Computed values

According to HSE06, rhombohedral BaSb2AlGaO7 in R3 has an enthalpy of mixing ΔH_mix from the R32 end members BaSb2Al2O7 and BaSb2Ga2O7 of -0.020 meV/atom.